First-principles data

We ran GGA-PBEsol on Cr2MoRh6Pt3 (space group C2/m) and found that its electronic DOS in a window of about ±0.4 eV centered on the Fermi energy is 0.998 states/eV per atom, its spin polarization near EF is 38.38 %, its shear modulus (VRH average) is 163.5 GPa, its Hill Young's modulus EH is 410.2 GPa, its maximum zone-centre phonon frequency ω_max of the modelled cell is 251.5 1/cm and its largest local magnetic moment (spin contribution) is 2.365 Bohr magnetons.